Calculated properties

crystal; system; theory; remark; result
CH3(ads) → CH2(ads) + H(ads) on Si-terminated IrSi(011) (axes b < a < c); -; optB88-vdW//rev-vdW-DF2; not checked against measurements; Δ_rE for separately adsorbed species 0.77 eV
Nb(110) with 3.3×10¹⁴ cm⁻² Br adsorbed on the terrace; etch step *NbBr4 + *Br → NbBr5(g) (the Nb is an adatom, and takes Br from the terrace), 1.23 nm² surface cell; rev-vdW-DF2//r²SCAN+rVV10; "not checked against measurements; its electronic state is in doubt"; "ΔE_reaction (product adsorbed, most stable form found) 0.70 eV; negative of the adsorption energy of the gaseous product in its most stable adsorbed form found 6.25 eV"
W(110) with 0.9 F per nm² on its terrace; etch step *WOF + *F → WOF2(g) (the W is an adatom, and takes F from the terrace), 1.13 nm² cell; RPBE//r²SCAN+rVV10; not checked against measurements; "reaction energy excluding product desorption 0.72 eV; ΔE_reaction (product adsorbed, most stable form found) 0.27 eV"
reaction Ru(CH2CHCHCH2)(PhEt)* + O* → Ru(CH2CHCHCH)(PhEt)* + OH* on Ru(10-15); PhEt: ethylbenzene; r²SCAN+rVV10//rev-vdW-DF2; this method puts whole depositions too far uphill; Δ_rE for separately adsorbed species -1.46 eV
reaction cyclo[C(CCH)CCHCHCH]* → cyclo[C(C)CCHCHCH]* + CH* on Al/Ni-terminated NiAl(110); -; optB88-vdW//rev-vdW-DF2; not checked against measurements; Δ_rE for separately adsorbed species 0.66 eV
Si0.5Ge0.5(100), with OH on each dimer's Si and H on its Ge, on alternate sides of the row; reaction aniline → NHPh* + H* (by N-H scission, opening one of the surface's Si-Ge bonds), 1.22 nm² supercell; r²SCAN+rVV10; "not checked against measurements; one random arrangement of the alloy"; energy of the adsorbed products relative to the separated reactants, with surface annealing -0.87 eV
CH2CHCH* + O* → CH2CCH* + OH* on Cu(111); -; optB88-vdW//rev-vdW-DF2; not checked against measurements; Δ_rE for separately adsorbed species -0.16 eV
surface reaction CH3C(O)2CHC(CH2)O_ads → CH3C(O)2CC(CH2)O_ads + H_ads on single-crystal Rh(211); -; r²SCAN+rVV10//rev-vdW-DF2; "not checked against measurements; the slab's lower magnetic state isn't used"; Δ_rE for separately adsorbed species 0.04 eV
bare (100) face of TiN; "reaction RuO4 → RuO3* + O* at a full inhibitor layer of isopropanol (bound by iPrOH → C3H7O* + ½ H2; 5.0 per nm²), less one molecule per cell,, 1.78 nm² supercell"; optB88-vdW//r²SCAN+rVV10; "not checked against measurements; its electronic state is in doubt; other bonds change too"; adsorbed-product state energy with respect to the isolated reactants -7.35 eV
the reaction BH3* → BH2* + H* on Mo(111); -; r²SCAN+rVV10//rev-vdW-DF2; not checked against measurements; Δ_rE for separately adsorbed species -0.31 eV
amorphous MoO3 with 4.1 × 10¹⁴ OH/cm² (model of Mo native oxide); reaction Mo(CO)6 → Mo(CO)5* + CO, 1.46 nm² supercell; rev-vdW-DF2//r²SCAN+rVV10; "not checked against measurements; one patch of a glass that a learned potential made"; net reaction energy with reactants and products at infinite separation 0.36 eV
reaction Hf(CH3NCH2)(N(CH3)2)3* → Hf(N(CH3)2)3* + CH3NCH2* on Hf/N-terminated HfN(100); -; r²SCAN+rVV10//rev-vdW-DF2; "this method puts whole depositions too far uphill; the program warned about an electronic state"; Δ_rE for separately adsorbed species 0.59 eV
SiHF(a) → SiF(a) + H(a) on the Si-terminated (10-12) face of NbSi2; -; optB88-vdW//rev-vdW-DF2; "not checked against measurements; the surface itself rearranges"; Δ_rE for separately adsorbed species -0.26 eV
a-HfAl2O5; reaction Hf-O + HF → Hf-F + H-O of one molecule with one Hf-O bond, at one 2.07 Å bond picked for a low product, with the attacked Hf bonded to 7 O, and the leaving O to 2 Al and 1 Hf at angles of 103° and 104° to the bond; PBE0-D3(BJ) on r²SCAN+rVV10 geometries; "the same calculation in r2SCAN+rVV10 missed its lab check on reaction energies; a learned potential made the glass; other bonds change too; the search is unsure in glasses with a metal; the molecule splits at another bond first; the attacked bond doesn't fully break"; product-state energy with the free molecule plus empty glass as the zero of energy (negative = more stable) -1.33 eV
amorphous Al2O3 surface bearing 7.2 OH groups per nm²; reaction OH* + phenol → OPh* + H2O, 1.11 nm² supercell; rev-vdW-DF2//r²SCAN+rVV10; "not checked against measurements; one patch of a glass that a learned potential made; the slab has a lower form"; adsorbed-product state energy with respect to the isolated reactants -0.63 eV
amorphous HfO2 surface bearing 6.7 OH groups per nm²; "reaction C4H10N* + H2O → BuNH2 + OH* at a full inhibitor layer of butylamine (bound by BuNH2 + OH* → C4H10N* + H2O; 4.2 per nm²), 1.19 nm² supercell"; HSE06-D3(BJ)//r²SCAN+rVV10; "r2SCAN+rVV10 missed its lab check on layers' densities and losses; one patch of a glass that a learned potential made"; "adsorbed-product state energy with respect to the isolated reactants -0.76 eV; net reaction energy with reactants and products at infinite separation -0.02 eV; energy of desorption of the volatile product 0.75 eV"